When a supported Nb_3 cluster on θ-TaN(0001) terminated by a complete NH layer at the next N positions (minimum-energy configuration found, non-reacted with the surface) is calculated with r2SCAN+rVV10 (remark: this method missed its lab check; rests on an intact structure that is metastable against reacting with the surface; the program warned about an electronic state; the slab's magnetism may be an artefact; an idealized termination), the per-atom dissociation energy of the supported cluster into isolated adatoms is -0.52 eV, the adatom detachment energy (one atom, final state an isolated adatom) is -0.98 eV, the formation energy per metal atom (reference: bulk metal) is 2.15 eV and the binding energy per atom relative to free atoms (positive = bound) is 4.61 eV.
When a 3-atom Ni cluster on monolayer 1T-PtSe2 (lowest form found, unreacted with the surface) is calculated with PBEsol (remark: the same calculation in r2SCAN+rVV10 missed its lab check; rests on an intact structure that is metastable against reacting with the surface), the per-atom dissociation energy of the supported cluster into isolated adatoms is 0.15 eV, the adatom detachment energy (one atom, final state an isolated adatom) is 0.51 eV, the formation energy per metal atom (reference: bulk metal) is 1.74 eV and the binding energy per atom relative to free atoms (positive = bound) is 3.72 eV.
When a 5-atom Nb cluster on monolayer WS2 (lowest form found, unreacted with the surface) is calculated with PBEsol (remark: the same calculation in r2SCAN+rVV10 missed its lab check; the intact adatom is only metastable), the per-atom dissociation energy of the supported cluster into isolated adatoms is 2.56 eV and the adatom detachment energy (one atom, final state an isolated adatom) is 3.47 eV.
We ran HSE06+D3(BJ)//r2SCAN+rVV10 on the MgO(100)-supported Sb_2 cluster (bare support) (minimum-energy configuration found, non-reacted with the surface) (remark: the same calculation in r2SCAN+rVV10 missed its lab check; the flat form isn't level) and found that its per-atom dissociation energy of the supported cluster into isolated adatoms is 1.07 eV, its adatom detachment energy (one atom, final state an isolated adatom) is 2.13 eV and its binding energy per atom relative to free atoms (positive = bound) is 1.96 eV.
We ran HSE06+D3(BJ)//r2SCAN+rVV10 on a 2-atom W nanocluster on OH- and H-functionalized Si(100)-(2×1) (one of each per dimer, all OH along one edge of the row) (best structure found, including reacted configurations) (remark: the same calculation in r2SCAN+rVV10 missed its lab check; may include a change of the surface itself; an atom lies within the surface; the lowest form lies wholly beneath the top layer; it reacts with the surface, and a lower structure may well be missing) and found that its per-atom dissociation energy of the supported cluster into isolated adatoms is 0.22 eV.
When 6-atom Mn cluster on the Ag(111) surface (minimum-energy configuration found, non-reacted with the surface) is calculated with RPBE (remark: the same calculation in r2SCAN+rVV10 missed its lab check), the per-atom dissociation energy of the supported cluster into isolated adatoms is 0.59 eV, the adatom detachment energy (one atom, final state an isolated adatom) is 0.82 eV, the binding energy per atom relative to free atoms (positive = bound) is 2.00 eV, the ΔE of fission into supported clusters of size 4 and 2 is 1.30 eV and the ΔE of fission into supported clusters of size 3 and 3 is 1.21 eV.
We ran RPBE on a 3-atom Ni cluster on Ir(111) (lowest form found, unreacted with the surface) (remark: the same calculation in r2SCAN+rVV10 missed its lab check) and found that its per-atom dissociation energy of the supported cluster into isolated adatoms is 0.18 eV, its adatom detachment energy (one atom, final state an isolated adatom) is 0.41 eV, its formation energy per metal atom (reference: bulk metal) is 0.44 eV and its binding energy per atom relative to free atoms (positive = bound) is 3.69 eV.
We ran HSE06+D3(BJ)//r2SCAN+rVV10 on a 6-atom silver cluster supported on β-Si3N4(10-10) bearing 4.5 NH2 and 4.5 NH per square nanometre (minimum-energy configuration found, non-reacted with the surface) (remark: the same calculation in r2SCAN+rVV10 missed its lab check; may include a change of the surface itself) and found that its per-atom dissociation energy of the supported cluster into isolated adatoms is 1.23 eV, its binding energy per atom relative to free atoms (positive = bound) is 1.83 eV and its ΔE of fission into supported clusters of size 4 and 2 is 0.35 eV.
We ran rev-vdW-DF2 on a 2-atom Al cluster on α-cristobalite SiO2(101) with 2.4 OSiMe3 and 2.4 OH per nm² (lowest form found, unreacted with the surface) (remark: the same calculation in r2SCAN+rVV10 missed its lab check; may include a change of the surface itself; an atom lies within the surface; includes the cost of raising sunken adatoms to the surface) and found that its per-atom dissociation energy of the supported cluster into isolated adatoms is 0.29 eV and its adatom detachment energy (one atom, final state an isolated adatom) is 0.57 eV.
When a 2-atom silver nucleus on the surface of monolayer MoSe2 (minimum-energy configuration found, non-reacted with the surface) is calculated with PBEsol (remark: the same calculation in r2SCAN+rVV10 missed its lab check), the per-atom dissociation energy of the supported cluster into isolated adatoms is 0.54 eV, the adatom detachment energy (one atom, final state an isolated adatom) is 1.09 eV, the formation energy per metal atom (reference: bulk metal) is 1.73 eV and the binding energy per atom relative to free atoms (positive = bound) is 1.36 eV.
We ran PBEsol on a 5-atom Mg cluster on Mo(110) (lowest form found, unreacted with the surface) (remark: the same calculation in r2SCAN+rVV10 missed its lab check) and found that its per-atom dissociation energy of the supported cluster into isolated adatoms is 0.11 eV, its formation energy per metal atom (reference: bulk metal) is -0.61 eV, its binding energy per atom relative to free atoms (positive = bound) is 2.32 eV and its ΔE of fission into supported clusters of size 3 and 2 is 0.23 eV.
We ran HSE06+D3(BJ)//r2SCAN+rVV10 on a 4-atom Pd cluster on bare wurtzite ZnO(10-10) (lowest form found, unreacted with the surface) (remark: the same calculation in r2SCAN+rVV10 missed its lab check) and found that its per-atom dissociation energy of the supported cluster into isolated adatoms is 0.63 eV, its binding energy per atom relative to free atoms (positive = bound) is 2.39 eV and its ΔE of fission into supported clusters of size 2 and 2 is 1.58 eV.
We ran r2SCAN+rVV10 on a 2-atom Sn cluster on bare ZrN(100) (lowest form found, unreacted with the surface) (remark: this method missed its lab check) and found that its per-atom dissociation energy of the supported cluster into isolated adatoms is -0.16 eV, its adatom detachment energy (one atom, final state an isolated adatom) is -0.32 eV and its binding energy per atom relative to free atoms (positive = bound) is 3.73 eV.
When 2-atom Pd cluster on the Al(111) surface (minimum-energy configuration found, non-reacted with the surface) is calculated with RPBE (remark: the same calculation in r2SCAN+rVV10 missed its lab check), the per-atom dissociation energy of the supported cluster into isolated adatoms is 0.04 eV, the adatom detachment energy (one atom, final state an isolated adatom) is 0.07 eV and the binding energy per atom relative to free atoms (positive = bound) is 3.74 eV.
When the RuO2(110)-supported Mg_2 cluster (bare support) (minimum-energy configuration found, non-reacted with the surface) is calculated with r2SCAN+rVV10 (remark: this method missed its lab check; the slab's magnetism may be an artefact), the per-atom dissociation energy of the supported cluster into isolated adatoms is -0.03 eV, the adatom detachment energy (one atom, final state an isolated adatom) is -0.05 eV, the formation energy per metal atom (reference: bulk metal) is -1.69 eV and the binding energy per atom relative to free atoms (positive = bound) is 3.50 eV.
When a 3-atom Zn cluster on monolayer 1T-HfS2 (lowest form found, unreacted with the surface) is calculated with r2SCAN+rVV10 (remark: this method missed its lab check; the flat form isn't level), the per-atom dissociation energy of the supported cluster into isolated adatoms is 0.54 eV, the adatom detachment energy (one atom, final state an isolated adatom) is 1.20 eV, the formation energy per metal atom (reference: bulk metal) is 0.96 eV and the binding energy per atom relative to free atoms (positive = bound) is 0.73 eV.